DFT results

As measured, Sr2MnMoO6 ((NH4)3FeF6 type, Fm-3m) has a density of 5.516 g/cm³ (X-ray density). At the r²SCAN level, monoclinic Sr₂MnMoO₆ (P2₁/c) shows a density of 5.53 g/cm³, an energy above competing phases of -3 meV/atom and a cohesive energy of 5.63 eV/atom.
According to r2SCAN+U+rVV10, orthorhombic Pb₂TiO₄ (Cmc2₁) (NM calculation) has a formation energy of -2.14 eV/atom.
At the r2SCAN+DMFT at 600 K with J = 0.95 eV and a fixed double counting, paramagnetic level, rhombohedral Fe₅Pt₂ (R-3m) (j: 0.95, double counting: fixed, bands: r2scan, kelvin: 600) shows a paramagnet's gap by DMFT of 0.0 eV, a paramagnet's largest lasting local moment along one axis by DMFT of 2.65 μB and a largest instantaneous local moment along one axis by DMFT of 2.84 μB.
According to r²SCAN, triclinic ScGeNbO₆ (P-1) has a density of 5.28 g/cm³, an energy above competing phases of 37 meV/atom and a cohesive energy of 6.30 eV/atom.
At the r²SCAN level, tetragonal AgTiNbO₅ (I4/mmm) shows a volume of 14.2 Å³/atom.
At the r2SCAN+rVV10 level, tetragonal CdSnSb₂ (P-4m2) shows a volume of 34.4 Å³/atom.
At the r2SCAN+rVV10 level, orthorhombic GaTiSbO₆ (Imm2) shows a formation energy of -2.37 eV/atom.
At the HSE06 level, cubic NaFeCr₄S₈ (F-43m) shows a calculated least direct gap of 2.00 eV, a density of 3.42 g/cm³ and an energy above competing phases of 62 meV/atom.
At the r²SCAN level, tetragonal Mo₃Ge₂ (I4/m) shows a volume of 15.1 Å³/atom.
At the r²SCAN level, monoclinic ScSi₂O₆ (P2₁/m) (remark: the magnetic order is undecided) shows a largest atomic moment of 0.57 μB, a magnetisation of 0.05 T and a lead of parallel spins over the best other order of 0.0 meV per magnetic atom.
According to r²SCAN, hexagonal Ca₂Gd₂O₅ (P6₃/mmc) has a largest atomic moment of 6.89 μB, a magnetisation of 0.00 T and a lead of parallel spins over the best other order of -1 meV per magnetic atom.
According to r2SCAN+U, Cr2SiO4 (I-42m) has a density of 3.93 g/cm³ and an energy above competing phases of 160 meV/atom.
At the r2SCAN+rVV10 level, monoclinic VSb₃S₆ (P2₁/m) shows a density of 4.20 g/cm³, an energy above competing phases of 33 meV/atom and a cohesive energy of 3.70 eV/atom.
According to r2SCAN+rVV10, tetragonal AgHg₂GaTe₄ (I-42m) has a formation energy of -0.23 eV/atom.
According to r²SCAN, orthorhombic HfSn₃ (C222) has a density of 9.41 g/cm³, an energy above competing phases of 62 meV/atom, a cohesive energy of 4.17 eV/atom and a states at Fermi level of 0.43 per eV per atom.
At the r²SCAN level, trigonal LiScBeP₂ (P3m1) shows a volume of 15.3 Å³/atom.
At the r²SCAN level, monoclinic PdRuMoO₆ (C2/c) shows a formation energy of -1.33 eV/atom.
At the r2SCAN+rVV10 level, the (116) surface of CdSn2As2 (I41/amd) shows a work function of 4.84 eV.
According to r²SCAN, the trigonal AgSc(TeO₃)₂ (10-11) surface (P-3m1) has a surface energy of 0.45 J/m2.
According to r2SCAN+rVV10, ZrTa2O7 (P21/c) has a volume of 11.8 Å³/atom.
According to r2SCAN+U+rVV10, the orthorhombic CdMnGeO₄ (121) surface (Pnma) has a surface energy of 1.19 J/m2.
Measurements on MgGeP2 (sphalerite, F-43m) find a band gap of 2.0 eV. According to HSE06, with r2SCAN's spin-orbit correction, MgGeP2 (I-42d) (light: 520, lifetime: 1, gap: HSE06, bands: semilocal) has a calculated band gap in the cell of 2.11 eV.
At the r2SCAN+rVV10 level, tetragonal Mg₅Be₇As₈ (P-42m) shows a bulk modulus of 67 GPa.
At the r2SCAN+rVV10 level, AgTlGe2As4 (I-4) shows a formation energy of 0.03 eV/atom.